First-principles data

| Compound | Symmetry | System | Method | Remark | Result |
|---|---|---|---|---|---|
| (010) MgCd3O4 surface | Cm | 5.3 Å thick film | DFT (r2SCAN) | doubtful: it includes the strain energy of another functional's geometry | surface energy γ 1.01 J m-2 |
| GaLuIn2O6 | R3 | - | SCAN | doubtful: it includes the strain energy of another functional's geometry | formation energy referenced to the R3 phases of GaIn3O6 and GaLu3O6 8.738 meV atom⁻¹ |
| Li3Ga2 | R-3m | neutral Ga_Li center (next to 8 Ga and 6 Li), periodic cell with 35 atoms | DFT (PBEsol) | - | mean outward displacement of first-shell atoms from the defect site 0.015 angstrom; max. displacement of host atoms 0.077 angstrom |
| Pt2Ni3Cu | P2/m | - | PET-OMat-S (machine-learned potential) | - | bulk modulus 199 GPa |
| RhIrO4 | Cmmm | vanadium atom occupying a Rh lattice site, substituted fraction x = 1/4 | DFT (PBEsol) | - | substitution energy E_sub -4.54 eV |
| β1-Ni3Si | - | Ag_Ni center, substituted fraction x = 1/24 | DFT (PBEsol) | - | electronic density of states near the Fermi level (within about 0.4 eV) 0.481 states/eV per atom |
| ReAg2Cl6 | R-3 | freestanding sheet, number of layers: 2 | DFT (LDA) | - | max. atomic spin moment m_s 1.623 μB |
| BaSi6N8O | Imm2 | neutral V_Si center (next to 3 N and 1 O), periodic cell with 32 atoms | DFT (r2SCAN) | doubtful: two programs disagree under PBEsol | max. atomic spin moment m_s 0.705 μB |